Simulation summary

DFT (r2SCAN) predicts that dilute-limit Sn incorporation in linzhiite (iron disilicide) has a heat of solution of Sn of 1.74 eV, a heat of solution of Sn at saturation of 1.74 eV and a change of volume by one atom of Sn of 9.7 Å³.

DFT (r2SCAN) gives dilute-limit Sn incorporation in Hf4ScN4 (No. 87) a heat of solution of Sn of 3.77 eV, a heat of solution of Sn at saturation of 4.33 eV and a change of volume by one atom of Sn of 5.5 Å³.

DFT (r2SCAN) predicts that a dilute Sn solute in CoIr8 (I4/mmm) has a heat of solution of Sn of 0.29 eV, a heat of solution of Sn at saturation of 0.80 eV and a change of volume by one atom of Sn of 5.2 Å³.

DFT (r2SCAN) predicts that dilute-limit Sn incorporation in B20 cobalt monosilicide has a heat of solution of Sn of 1.77 eV, a heat of solution of Sn at saturation of 1.77 eV and a change of volume by one atom of Sn of 9.7 Å³.